First-principles data

CuAuLa2Se4 (space group No. 28), biaxial ε_∥ = -2.4%, (001) plane by GGA-PBEsol → energy difference ΔE with respect to the unstrained lattice 7.678 meV atom⁻¹, mean in-plane normal stress in the tension-positive convention -2.183 GPa